Formula	Symmetry	Case	Functional	Remark	Result
RuSi	Pm-3m	boron trapped by the silicon vacancy	PBEsol on rescaled r²SCAN geometries	not checked against measurements	base-10 logarithm of the number of vacancies per host atom needed to bind half of the boron atoms at 100 °C -24.0; base-10 logarithm of the number of vacancies per host atom needed to bind half of the boron atoms at 400 °C -13.8; base-10 logarithm of the number of vacancies per host atom needed to bind half of the boron atoms at 800 °C -9.0
reaction Rh(acac)3(g) + 18 HCOOH(g) → Rh(s) + 33 CO(g) + 39/2 H2(g) + 9 H2O(g)	-	acac: acetylacetonate	rev-vdW-DF2	this method missed its lab check, putting depositions too far uphill	electronic contribution to the reaction energy 38.67 eV; ΔG_rxn (200 °C, each gas at 1 bar) 3.78 eV; ΔG_rxn (300 °C, each gas at 1 bar) -2.25 eV; ΔG_rxn (400 °C, each gas at 1 bar) -8.28 eV
c-In2O3	-	substitutional Cr on the In site (Cr_In), In site in a shell of 6 O, mean radius 2.19 Å, charge states +2 and +1 with net moments of 1 μB and 2 μB respectively	DD-r²SCAN	such values missed their lab check	Eem for electron capture at q = +2 (vertical, if radiative) 1.43 eV
H2S adsorbed on clean tetragonal W2N(001) (β-Mo2N type)	-	coverage 0.68 per nm², reacted: split into S (on W) and 2 × H (on W), 2 S-H bonds opened	vdW-DF2	the same calculation in r2SCAN+rVV10 missed its lab check; the product may have another structure in this method; the clean slab may have lower forms; the surface is metastable, as it has a lower form; other products may be lower	energy change on reactive adsorption of the gas-phase molecule (negative if exothermic) -3.21 eV
the gas-phase reaction MoOCl2 → MoOCl + Cl	-	-	ωB97M(2)//PBE0-D3(BJ)	-	reaction enthalpy ΔrH at T = 298 K 427.8 kJ/mol
amorphous In-Ga-Zn oxide (In:Ga:Zn = 2:1:2)	-	O atom (neighbours Ga at 1.80 Å (which has 4 O), Zn at 2.04 Å (5 O), In at 2.07 Å (6 O); 2.8 Å from the defect) at interstitial H (charge -1; as H on metal; nearest metals Zn at 1.7 Å, In at 1.8 Å, In at 2.4 Å, In at 3.1 Å and Zn at 3.6 Å)	DFT-r2SCAN	not checked against measurements; a learned potential made the glass; usually not the lowest form at this charge; without the cell's charged background, about 0.2 eV higher per unit of positive charge; with the core hole its sign may differ	initial-state O 1s core-level binding energy shift relative to the O average in the defect-free film -0.95 eV; initial-state oxygen 1s core-electron binding energy minus that of the same atom without the defect -0.44 eV
bare Cu(111)	-	reaction [C4H10O3P]* + MoCl5 → Cl* + [C4H10O3P]MoCl4* at a full inhibitor layer of butylphosphonic acid (bound by BuPO3H2 → PC4H10O3* + ½ H2; 5.4 per nm²), less one molecule per cell,, 1.48 nm² cell	r²SCAN+rVV10	not checked against measurements; the reference layer relaxed to a lower form	ΔE_rxn (separated reactants → adsorbed products) -0.83 eV
SiO2(101) (α-cristobalite, 4.9 single silanols/nm²)	-	reaction O-AlBr2* + H → O-AlBr* + HBr (ligand's removal by a hydrogen atom; following O-H* + AlBr3 → O-AlBr2* + HBr; the grafted Al is bonded to one O and one OH of the surface), in-plane supercell area of 1.63 nm²	r²SCAN+rVV10	so low a frequency is only rough	transition-state ν_imag (lower bound) 43 cm-1